Simulation summary

CaZrFe₄Si₄ (P4/mmm) by r²SCAN -> net magnetization 1.0 μB per atom
V₂Pt (Fmmm) by r²SCAN -> net magnetization 0.0 μB per atom
Ca3FeAlHf2SiO12 (I-42d) by r2SCAN+U -> net magnetization 0.0 μB per atom
Ba4In3Si (Pmm2) by r²SCAN -> net magnetization 0.0 μB per atom
Na₄Ce₃BiS₈ (R-3m) by r²SCAN -> net magnetization 0.1 μB per atom
NpGa₄ (Imma) by r²SCAN -> net magnetization 0.0 μB per atom
Sr₂Rh₃Pt (R-3m) by r²SCAN -> net magnetization 0.0 μB per atom
Ti6Pd5Ge (Cmmm) by r²SCAN -> net magnetization 0.0 μB per atom